First-principles data

AlNaI₄ (space group Pnma), neutral I vacancy (site 1 of 3), 24-atom supercell, elemental reference states by r²SCAN => formation energy E_f 2.85 eV
NiCoGeSi (space group Pmc2₁), (010)-oriented surface, 5.9 Å thick layer by AM05 => N(E) within ~0.2 eV of EF 0.535 states/eV per atom